Rh in Fm-3m, No. 225, under uniaxial tension along [100], all other stress components relaxed by r2SCAN meta-GGA (remark: run without spin, though a magnetic state lies lower at the highest stress; past the first instability in r2SCAN) => smallest Christoffel matrix eigenvalue ρv² over all directions at 12.5% tensile strain 61.5 GPa, smallest Christoffel matrix eigenvalue ρv² over all directions at 15% tensile strain 33.1 GPa, smallest Christoffel matrix eigenvalue ρv² over all directions at 22.5% tensile strain 15.0 GPa
RuAl in Pm-3m, in tension along [221], other stresses relaxed by r2SCAN meta-GGA (remark: run without spin, though a magnetic state lies lower at the highest stress; past the first instability in r2SCAN) => smallest Christoffel matrix eigenvalue ρv² over all directions at 15% tensile strain 26.8 GPa
TiN in Fm-3m, No. 225, constant hydrostatic P = 4 GPa, tension ∥ [100], other σij relaxed, σ and ε referenced to the state under P alone by r2SCAN meta-GGA => smallest Christoffel matrix eigenvalue ρv² over all directions at 7.5% tensile strain 128.8 GPa
InP in F-43m, in compression along [111], other stresses relaxed by r2SCAN meta-GGA => stiffness of the softest long-wavelength acoustic mode at 20% compressive strain 7.6 GPa
MoSi2 in I4/mmm, No. 139, C11b-type, [001] tensile test with a constant 2 GPa hydrostatic tensile preload, lateral and shear stresses relaxed, stress and strain zeroed at the preload by r2SCAN meta-GGA (remark: past the first instability in r2SCAN) => smallest Christoffel matrix eigenvalue ρv² over all directions at 10% tensile strain 90.1 GPa, smallest Christoffel matrix eigenvalue ρv² over all directions at 15% tensile strain 37.0 GPa
Ir in Fm-3m, No. 225, (111)[11-2] shear loading, all other σij = 0 by r2SCAN meta-GGA (remark: past the first instability in r2SCAN) => minimum acoustic wave modulus ρv_min² (12.2% shear strain) 57.8 GPa
AlN in P63mc, No. 186, wurtzite, uniaxial tension along [2-1-13], all other stress components relaxed by r2SCAN meta-GGA => smallest Christoffel matrix eigenvalue ρv² over all directions at 22.5% tensile strain 15.3 GPa
Mo in Im-3m, No. 229, compressive loading in the [100] direction, uniaxial stress state by r2SCAN meta-GGA => stiffness of the softest long-wavelength acoustic mode at 10% compressive strain 22.0 GPa
Cu in Fm-3m, No. 225, stretched equally in all directions within (111), thickness unconstrained by r2SCAN meta-GGA => smallest elastic wave modulus when biaxially strained by 8% 7.1 GPa, smallest elastic wave modulus when biaxially strained by 10% 2.6 GPa
CoSi2 in Fm-3m, fluorite-type structure, in tension along [110], other stresses relaxed by r2SCAN meta-GGA (remark: past the first instability in r2SCAN) => smallest Christoffel matrix eigenvalue ρv² over all directions at 15% tensile strain -13.3 GPa
WSi2 in I4/mmm, No. 139, C11b-type structure, fully relaxed shear deformation in the (001)[100] system by r2SCAN meta-GGA (remark: past the first instability in r2SCAN) => minimum acoustic wave modulus ρv_min² (24.5% shear strain) 5.6 GPa